crystal	case	theory	remark	result
tmeda adsorbed on Ni/Si-terminated NiSi(010) (axes b < a < c)	tmeda: tetramethylethylenediamine	optB88-vdW//rev-vdW-DF2	the same calculation in rev-vdW-DF2 missed its lab check	surface binding energy of the adsorbate, E_b (negative if bound) -1.57 eV; ΔE_f (vs. CH4(g), NH3(g), H2(g)) 4.14 eV
HfCp2Cl2 adsorbed on Si(100)-(2×1), with one OH and one H on each dimer, and every OH on the same side of the row	molecular adsorption, coverage 0.85 nm⁻²	r2SCAN+rVV10	not checked against measurements	adsorption energy, negative when adsorption is favourable -0.85 eV
hydroxylated wurtzite ZnO(10-10) with 3.0 terminal OH, 3.0 bridging OH and 3.0 H2O per nm², with H2 adsorbed	molecular adsorption, coverage 0.75 nm⁻²	rev-vdW-DF2//r2SCAN+rVV10	not checked against measurements	adsorption energy, negative when adsorption is favourable -0.07 eV
AlCl3 on Si0.5Ge0.5(100) whose Si–Ge dimers carry OH on Si and H on Ge, alternating sides along the row	molecular adsorption, coverage 0.82 nm⁻²	rev-vdW-DF2//r2SCAN+rVV10	not checked against measurements; one random arrangement of the alloy; counts from the monomer, though the vapour can be largely dimers	adsorption energy, negative when adsorption is favourable -1.71 eV
H2 adsorbed on Al-terminated RuAl(100) precovered with 7.4 Al per nm²	1.07 nm² cell	r2SCAN+rVV10//rev-vdW-DF2	the same calculation in rev-vdW-DF2 missed its lab check on clean surfaces; a stray imaginary mode, so a lower structure may lie near	surface binding energy of the adsorbate, E_b (negative if bound) -0.09 eV; ΔE_ads relative to the clean surface (positive = weaker adsorption) -0.04 eV
CO adsorbed on the hydroxylated (-111) surface of monoclinic HfO2 carrying 2.3 terminal OH, 2.3 bridging OH and 2.3 H2O per nm²	molecular adsorption, coverage 0.76 nm⁻²	ωB97M-V//r2SCAN+rVV10	not checked against measurements	adsorption energy, negative when adsorption is favourable -0.42 eV
NH2 adsorbed on TiN(111), with a full layer of O in the places of the next N, and H on one O in three	coverage 1.08 per nm², intact	vdW-DF2	not checked against measurements; an idealized termination; at best metastable, as a reacted form is lower in r2SCAN+rVV10; a bond of the surface opens	adsorption energy, negative when adsorption is favourable -2.62 eV
[Al(NMe2)3]2 adsorbed on α-cristobalite SiO2(101) with 4.9 single silanols per nm²	molecular adsorption, coverage 0.61 nm⁻²	rev-vdW-DF2//r2SCAN+rVV10	the same calculation in r2SCAN+rVV10 missed its lab check	adsorption energy, negative when adsorption is favourable -1.24 eV
CO on a Ge(100)-(2×1) slab whose dimers each hold one OH and one H, with all OH on the same side of the row	molecular adsorption, coverage 0.78 nm⁻²	rev-vdW-DF2//r2SCAN+rVV10	not checked against measurements; at best metastable, as a reacted form is lower in r2SCAN+rVV10	adsorption energy, negative when adsorption is favourable -0.20 eV
AlMe2(OiPr) adsorbed on bare α-Al2O3(0001)	molecular adsorption, coverage 0.73 nm⁻²	r2SCAN+rVV10	not checked against measurements; counts from the monomer, though the vapour can be largely dimers; at best metastable, as a reacted form is lower in r2SCAN+rVV10	adsorption energy, negative when adsorption is favourable -5.09 eV
SiCl4 adsorbed on bare In0.5Ga0.5As(110)	coverage 0.69 per nm², intact	rev-vdW-DF2//r2SCAN+rVV10	the same calculation in r2SCAN+rVV10 missed its lab check; the alloy is an ordered stand-in; at best metastable, as a reacted form is lower in r2SCAN+rVV10	adsorption energy, negative when adsorption is favourable -0.40 eV
adsorbed AlHI2 on Al-terminated Al3Ta(110)	-	r2SCAN+rVV10//rev-vdW-DF2	the same calculation in rev-vdW-DF2 missed its lab check	surface binding energy of the adsorbate, E_b (negative if bound) -2.73 eV; formation energy relative to Al(s), HI(g) and H2(g) -4.18 eV
HF adsorbed on Cu(100), with half a layer of Cl in fourfold hollows (c(2×2))	molecular adsorption, coverage 0.99 nm⁻²	vdW-DF2	not checked against measurements; may include a relaxation of the slab itself	adsorption energy, negative when adsorption is favourable -0.18 eV
adsorbed WCl5 on hydroxylated anatase-TiO2(001), 4.7 terminal OH/nm²	molecular adsorption, coverage 0.78 nm⁻²	HSE06-D3//r2SCAN+rVV10	not checked against measurements; the real surface's reconstruction is left out; a bond of the surface opens	adsorption energy, negative when adsorption is favourable -2.32 eV
CoCp(CO)2 adsorbed on fluorinated β-Ga2O3(010), with 2.9 terminal F and 8.7 bridging F per nm²	coverage 0.73 per nm², intact	HSE06-D3//r2SCAN+rVV10	not checked against measurements; the surface is metastable, as it has a lower form; a bond of the surface opens	adsorption energy, negative when adsorption is favourable -1.67 eV
Al(CH3CH(CH2)CH3)2Br on Al/Sc-terminated Al3Sc(111)	-	rev-vdW-DF2	this method missed its lab check	surface binding energy of the adsorbate, E_b (negative if bound) -1.94 eV; formation energy (reference phases: Al(s), HBr(g), CH4(g), H2(g)) 2.06 eV